First-principles data

r2SCAN gives ordered Ni3In0.5Al0.5 (#123) a PDOS(EF) of nickel 3d orbitals per eV per atom of Ni of 0.60, a PDOS(EF) of indium 5s orbitals per eV per atom of In of 0.12, a PDOS(EF) of indium 5p orbitals per eV per atom of In of 0.14 and a PDOS(EF) of aluminum 3p orbitals per eV per atom of Al of 0.13.

r2SCAN+rVV10 gives Rb4Ac3PuTe8 (#166) an average partial charge on rubidium by Bader partitioning of 0.79 e, an average partial charge on actinium by Bader partitioning of 1.92 e, an average partial charge on plutonium by Bader partitioning of 1.66 e and an average partial charge on tellurium by Bader partitioning of -1.32 e.

r2SCAN predicts that Zr2Pd3Si4 (#64) has an electronic DOS at the Fermi energy of 0.37 per eV per atom.

r2SCAN gives MgPd4 (#87) an interband imaginary permittivity ε″ at 0.5 eV of 71, an interband imaginary permittivity ε″ at 0.75 eV of 57, an interband imaginary permittivity ε″ at 1 eV of 59, an interband imaginary permittivity ε″ at 1.25 eV of 44, an interband imaginary permittivity ε″ at 1.5 eV of 30 and an interband imaginary permittivity ε″ at 2 eV of 20.

r2SCAN+rVV10 predicts that La6SbTe3S2 (#12) has an unscreened free-electron (Drude) plasma energy of 2.92 eV, a lowest bare plasma energy over all polarisations of 2.20 eV, an energy of the lowest plasmon mode of 11.05 eV, a solar absorptance of an opaque sample of 57 %, a VLT (10 nm film) of 66 % and a hyperbolic bandwidth of 0.08 eV.

r2SCAN gives La2CoGe (#11) an electronic DOS at the Fermi energy of 0.67 per eV per atom.

r2SCAN predicts that pyrochlore Yb2Ti2O7 has a Js of 0.19 T.

r2SCAN predicts that Eu3IrO7 (Cmcm) has a site-resolved magnetic moment (Ir) of -0.90 Bohr magnetons.

r2SCAN predicts that SrGdAl3O7 melilite (#35) has a magnitude of the Gd quadrupole coupling constant of 804 MHz and a highest-frequency Gd NQR line of 410 MHz.

r2SCAN gives TaNbNiPd (#99) an electronic DOS at the Fermi energy of 0.53 per eV per atom.

r2SCAN predicts that DyMoO4F (#14) has an occupation n_2p per F atom of 5.6 and an occupied F 2p band centre relative to the VBM of -2.40 eV.

r2SCAN shifted to the HSE06 gap predicts that TlFe2Se2 (#63) has a long-wavelength refractive index of 3.49, an electronic dielectric constant of 12.2, a refractive index at a wavelength of 589 nm of 3.82, a long-wavelength birefringence of 0.684, a Δn(589 nm) of 1.245 and a direct absorption onset at α = 1 μm⁻¹ of 1.04 eV.

r2SCAN predicts that Pd3Pt3Ga2 (#47) has a Bader volume averaged over Pd sites of 14.8 Å^3, a Bader volume averaged over Pt sites of 17.3 Å^3 and a Bader volume averaged over Ga sites of 11.0 Å^3.

r2SCAN gives Sc3ZrRu4 (#166) an average interband ε₂ between 800 and 2500 nm of 13.

r2SCAN predicts that CaLaRu2Si4 (#6) has a magnitude of the La quadrupole coupling constant of 7.05 MHz and a highest-frequency La NQR line of 1.44 MHz.

r2SCAN+rVV10 gives Ba2Au5Sb3 (#72) a NN Au–Sb separation of 2.67 Å and a NN Ba–Au separation of 3.56 Å.

r2SCAN+rVV10 predicts that BaPd2Se4 (P21/m) has a C44 of 19.4 GPa, a C55 of 23.7 GPa, a C66 of 19.1 GPa, a C15 of -8.7 GPa, a C25 of -13.2 GPa and a C35 of 0.1 GPa.

r2SCAN+rVV10 gives KSn2I6 (#12) an electric field gradient Vzz at K of 1.12 ×10²¹ V/m², an asymmetry parameter of the electric field gradient at K of 0.08, a magnitude of the K quadrupole coupling constant of 1.64 MHz, a highest-frequency K NQR line of 0.821 MHz, an electric field gradient Vzz at Sn of -4.22 ×10²¹ V/m² and an asymmetry parameter of the electric field gradient at Sn of 0.37.

r2SCAN predicts that LaPd9Sn2 (#123) has a ρλ along the worst axis of 43.7 ×10⁻¹⁶ Ω m².

r2SCAN predicts that CuIn2SeS3 (P1) has a C11 of 46.4 GPa, a C12 of 35.5 GPa, a C13 of 28.0 GPa, a C22 of 40.3 GPa, a C23 of 32.6 GPa and a C33 of 52.5 GPa.

r2SCAN predicts that Co2Ni4Ga2C (#123) has a ρλ along the worst axis of 52.3 ×10⁻¹⁶ Ω m².

HSE06 predicts that Cs2NiH4 (#139) has a theoretical minimum direct energy gap of 2.87 eV and a theoretical band gap including spin-orbit coupling of 2.71 eV.

r2SCAN gives TbTmCu2O2Se2 (#99) (remark: 4f levels left out) a hull distance of 16 meV atom⁻¹ and a ρ of 8.30 g/cm^3.

r2SCAN+rVV10 predicts that the 119Sn Mössbauer spectrum of SnP2S6 (R3) has a Sn Mössbauer isomer shift with respect to CaSnO3 or SnO2 of 1.28 mm/s, a QS(Sn) of 0.13 mm/s, an electric field gradient Vzz at Sn of -1.59 ×10²¹ V/m² and an asymmetry parameter of the electric field gradient at Sn of 0.00.